DFT results

| compound | symmetry | functional | volume [Å³ per atom] |
|---|---|---|---|
| BaTaNbO6 | P312 | r2SCAN | 15.6 |
| rhombohedral Sm₄YbNi₂B₆ | R3̄m | r2SCAN | 15.8 |
| rhombohedral Li₉SbAs₂ | R3̄m | HSE06 | 15.7 |
| cubic ZrPd₂Zn | Fm3̄m | r2SCAN | 16.3 |